DFT results

* clean Mo(110) surface, surface Mo atom (bonded to 10 Mo, and to 2 C and N of the adsorbate; level with the adsorbate-free surface's top heavy atom) beside intact adsorbed imidazole, at a coverage of 0.89/nm²: RPBE ΔSCF on r2SCAN+rVV10 geometries (remark: its lab check passed, but had no case like this) Mo 3d5/2 core-level binding energy relative to EF (calibrated against one experimental peak) 227.66 eV, Mo 3d5/2 BE shift from the substrate signal -0.23 eV
* clean (001) surface of monoclinic WO3, ordered monolayer of the phosphonic acid C12H27O3P (R-PO(OH)2 → RPO3H* + H*, R = dodecyl, H* on a surface anion): r2SCAN+rVV10 on rev-vdW-DF2 geometries (remark: not checked against measurements; a small difference, which magnifies errors; at one density or more, protons moved, so the layer isn't quite the equation's product) energy change per molecule added on taking the packing density from 1.84 to 3.69 per nm² (negative if energy is released) -2.9 eV
* a-SiO2 with OH:Si = 1:6 (Si36O75H6 cell), one Ne atom, min.-energy site, 1 cell, d(center–nearest atom) = 3.15 Å in pristine glass, min. contact d(Ne···O) = 3.15 Å: r2SCAN on r2SCAN+rVV10 geometries (remark: not checked against measurements; the glass is a bond-switching model) insertion energy (from the gas phase, negative when bound) -0.08 eV
* clean Pt(111) surface, reaction HfCp2Me2 → Hf(C5H5)2Me* + Me* (HfCp2Me2 = bis(cyclopentadienyl)dimethylhafnium), slab cell with a surface area of 1.07 nm²: optB88-vdW//r2SCAN+rVV10 (remark: r2SCAN+rVV10 missed its lab check on barriers; a lower path may exist; its electronic state is in doubt) TS energy relative to separated reactants -1.36 eV
* SiF4 adsorbed on the (110) facet of tetragonal-phase MoSi2 terminated by molybdenum and silicon: r2SCAN+rVV10//rev-vdW-DF2 (remark: the same calculation in rev-vdW-DF2 missed its lab check) binding energy to the surface (negative if bound) -0.38 eV, energy of formation from HF(g), SiH4(g) and H2(g) -5.91 eV
* CaGe2Ni2 (I4/mmm, tetragonal), r²SCAN geometry: LAK ballistic conductance per unit area across the (001) plane 0.632 ×10¹⁵ S/m², ballistic conductance per unit area across the (100) plane 0.800 ×10¹⁵ S/m², ballistic conductance per unit area across the (110) plane 0.774 ×10¹⁵ S/m², ballistic conductance per unit area across the (101) plane 0.803 ×10¹⁵ S/m², ballistic conductance per unit area across the (111) plane 0.785 ×10¹⁵ S/m²
* Sn segregated at the Σ5 (210)[001] symmetric tilt grain boundary in fcc Rh, substituted for the most compressed Rh atom, one solute atom per 0.81 nm² of grain boundary: DFT-r2SCAN (remark: this method missed its lab check) segregation energy relative to a substitutional site in bulk Rh (negative = favorable segregation) -0.13 eV
* polar orthorhombic (Pca21) ZrO2 with Al on 6.25% of the cation sites and compensating vacancies on 1.56% of the O sites, (001) epitaxial film, -2% biaxial strain, alloy modeled by one Zr30Al2O63 SQS: r2SCAN+rVV10 average dynamical charge of Al, Born (transverse) 3.39 e, average dynamical charge of Zr, Born (transverse) 5.33 e, average dynamical charge of O, Born (transverse) -2.65 e
* the aqueous reaction HF + GeH2(OH)(GeH3) → GeH4 + GeH2F(OH), undissociated molecules at 1 mol/L in pure water, no explicit solvent: ωB97M-V/C-PCM//B3LYP-D4 (remark: checked against only a few measurements) Gibbs free energy of reaction at 25 °C -48.2 kJ mol⁻¹
* Cu2O(100) with 5.6 bridging OH per nm² (a model of copper's native oxide), inhibitor layer of aniline (bound by aniline + OH* → C6H6N* + H2O), 1.43 nm² cell: rev-vdW-DF2//r2SCAN+rVV10 (remark: r2SCAN+rVV10 missed its lab check on layers' densities and losses) incremental reaction energy per molecule from 4.2 to 4.9 molecules per nm² 0.31 eV
* HCl on hydroxyl-covered α-Al2O3 (0001) with μ1-OH and bridging OH densities of 5.1 and 5.1 nm⁻², respectively, non-dissociative adsorption, θ = 0.73 nm⁻²: r2SCAN+rVV10 (remark: at best metastable, as a reacted form is lower in r2SCAN+rVV10) shortest nonbonded distance from Cl of the adsorbed species to O of the substrate surface 2.92 angstrom, largest change in chlorine-hydrogen bond length on adsorption 0.006 angstrom
* amorphous In-Ga-Zn oxide (In:Ga:Zn = 2:1:1), O atom (bonded to 2 In and 2 Zn; 3.69 Å from the defect) at an O vacancy holding two H (charge +2; as one H on metal and a hydroxyl; the missing O was bonded to 3 In; nearest metals In at 1.9 Å, In at 2.1 Å, In at 2.3 Å, In at 3.1 Å and Ga at 3.3 Å): DFT-r2SCAN (remark: such values missed their lab check; a learned potential made the glass; the sign means little, as η is near 1) NQCC C_Q for ¹⁷O 1.37 MHz, EFG asymmetry parameter η 0.93
* [As(C6H4O2)(OH)4]- in aqueous media, octahedral, singlet, ligand bound by 2 phenolic O; ligand, in any protonation state: catecholate: B3LYP-D4/C-PCM with no outer waters highest ν_harm 3788 cm⁻¹
* baddeleyite-type hafnia, complex of Hf-site Ti and a N interstitial defect (Ti(Hf)–N(i)), charge +3, C1 symmetry, local vibrational mode: the highest of 2: HSE06 at r2SCAN's lattice (remark: its lab check passed, but had no case like this; the structure may be metastable in r2SCAN) harmonic vibrational frequency (96-site supercell) 1061 cm⁻¹
* clean TiN(100), MoOF4 adsorbed on a full inhibitor layer of acetic acid (bound by AcOH → C2H3O2* + ½ H2; 5.6 per nm²), slab cell with a surface area of 1.78 nm²: rev-vdW-DF2//r2SCAN+rVV10 (remark: not checked against measurements; its electronic state is in doubt; the adsorbed precursor is ionized, so this holds only at about one per cell) non-dissociative adsorption energy (negative if bound) -1.07 eV
* ruthenium aluminide (Pm-3m, cubic), Al-site Ar (ArAl): RPBE (remark: not checked against measurements) formation energy relative to the most stable Ar site in the extreme Ru-rich limit, where a native defect has zero formation energy 0.61 eV, formation energy relative to the most stable Ar site in the extreme Al-rich limit, where a native defect has zero formation energy 2.69 eV, defect formation energy relative to the lowest-energy Ar site, with chemical potentials halfway between their extremes 1.65 eV
* a 6-atom Al cluster on a free monolayer of MoS2, with one top S in 16 missing, lowest form found, unreacted with the surface: DFT-PBEsol (remark: the same calculation in r2SCAN+rVV10 missed its lab check; each separated part has a vacancy of its own) energy gain per atom on clustering of isolated adatoms (positive if clustering is favourable) 0.00 eV, detachment energy of one atom to an isolated adatom -0.17 eV, fragmentation energy, N → 4 + 2 atoms, both fragments adsorbed -1.24 eV, fragmentation energy, N → 3 + 3 atoms, both fragments adsorbed -1.00 eV
* unsaturated bond on a Si atom bonded to three O atoms, close to the interface of SiO2 on Si0.75Ge0.25(110) strained to match Si, a-SiO2 side of interface 2, d = 4.3 Å: DFT-HSE06 (remark: one site in one model; this method missed its lab check; includes rebonding) mass-weighted distortion ΔQ (+1/0) 13.9 amu^½ Å
* InP (F-43m) with Se on 3.7% of the P sites (7.3×10²⁰ cm⁻³), periodic array of neutral dopants, at the undoped r2SCAN+rVV10 lattice, no spin-orbit coupling: DFT-r2SCAN (remark: not checked against measurements) εF − εc for rigid undoped-host bands at matched electron concentration 0.949 eV, rigid-band DOS at EF of the host at the same n-type carrier concentration 4.5e+21 per eV per cm³
* copper (Fm-3m, cubic), jump of one solute Zr atom into a neighboring Cu vacancy, migration path of 2.53 Å, initial-to-final site vector (0, 0.5, 0.5) in crystal coordinates: DFT-r2SCAN (remark: not checked against measurements; may depend on the cell's size) activation barrier for the jump 0.10 eV
* reaction [Al(H2O)6]³⁺ + C6H4O2²⁻ ⇌ [Al(C6H4O2)(H2O)4]⁺ + 2 H2O in aqueous solution, ligand, in any protonation state: catecholate: LC-ωPBE-D3(BJ)/SMD//B3LYP-D4 with no outer waters (remark: the same calculation in ωB97M-V/SMD missed its lab check; the method's mean absolute error on like measurements is 8.8 log units) base-10 logarithm of the binding constant K at 25 °C 42.4
* gas-phase reaction CH2CCHCCH → CH2CCCCH + H: r2SCAN-D4//PBE0-D3(BJ) ΔrH(298 K) 310.9 kJ mol⁻¹
* rearranged form of fluorinated rutile TiO2(110), with terminal F and bridging F, after replacing 0.9 O per nm² by 2 F each, A = 1.15 nm² per surface cell: r2SCAN+rVV10 (remark: from a provisional projection; sensitive to the slab's thickness) initial mean ICOHP of intact Ti–O backbonds, surface Ti later bonded to 1 added F -4.44 eV, average Ti-O back-bond ICOHP after surface modification (unbroken bonds, surface Ti with 1 added F) -4.59 eV
* gaseous iPr-fmd, name: the neutral radical of the N,N'-diisopropylformamidinato ligand: B2GP-PLYP-D3(BJ)//ωB97X-D3(BJ) electron affinity E(optimized neutral) − E(optimized anion) 2.07 eV
* cobalt monosilicide (P213, cubic), Si-site Zr (ZrSi): r2SCAN + defect scattering theory (remark: not checked against measurements; only the initial slope, as a whole at.% may add far less) specific residual resistivity (dilute limit) 203 μΩ cm per at.%
* O-precovered Ru(0001) (0.25 ML, hcp sites, 2×2), intact adsorbed tricarbonyl(2,3-dimethylbutadiene)ruthenium, at a coverage of 0.99/nm²: r2SCAN on r2SCAN+rVV10 geometries (remark: at best metastable, as a reacted form is lower) work function of the adsorbate-covered surface 4.20 eV
* gaseous Hf(NEt2)3, name: tris(diethylamido)hafnium: PBE0-D3(BJ)//ωB97X-D3(BJ) (remark: not checked against measurements) first vertical ionization energy 5.17 eV, adiabatic ionization energy (rearranged cation) 4.60 eV
* 7 at.% F-doped silica glass (SiOF) modeled as Si36F8O68, reaction Si-O + H2 → Si-H + H-O of one molecule with one Si-O bond, a single typical 1.62 Å bond between the attacked Si (bound to 4 O) and the leaving O (bound to 2 Si, bond angle 142°): PBE0-D3(BJ) on r2SCAN+rVV10 geometries (remark: not checked against measurements; the glass is a bond-switching model) initial-state energy (molecule next to the bond) referenced to the free gas and the bare glass -0.15 eV
* a Ga dangling bond (backed by three As) with added H near the interface of HfO2 on GaAs(110), 0.9 Å into the GaAs from interface 2, the lower (110) face of GaAs against HfO2: DFT-r2SCAN (remark: one site in one model; shallow levels aren't counted; a lower structure may be missing) defect charge q stable over the whole GaAs bandgap 0.00 e
* CN adsorbate on the (101) surface of α-cristobalite SiO2 with a single silanol coverage of 4.9 per nm², coverage 0.61 per nm², reacted: CHNO (with OH from the surface, on Si): HSE06-D3//r2SCAN+rVV10 (remark: the same calculation in r2SCAN+rVV10 missed its lab check; other products may be lower) E_ads for reactive adsorption from the gas phase (negative if exothermic) -1.88 eV
* free-standing (010) slab of nonpolar orthorhombic (Pbcn) Hf0.5Zr0.5O2 with 6 cation layers, indices in the a, b, c = 4.9, 5.7, 5.2 Å setting, Hf/Zr alternating plane by plane, after adsorption of 1 H2O per side per 26 Å² cell: HSE06 on r2SCAN+rVV10 geometries (remark: not checked against measurements) bulk energy difference ΔE, parent phase minus monoclinic (P21/c) phase 84.1 meV per cation
* non-crystalline In–Ga–Zn oxide with [In]:[Ga]:[Zn] = 1:4:1, Zn atom (bonded to 5 O; 2.45 Å from the defect) at interstitial H (charge +1; as a hydroxyl; nearest metals Ga at 2.3 Å, Zn at 2.5 Å, Ga at 2.5 Å, Ga at 2.5 Å and Zn at 2.8 Å): HSE06 on r2SCAN geometries (remark: such values missed their lab check; a learned potential made the glass) C_Q(⁶⁷Zn) 9.0 MHz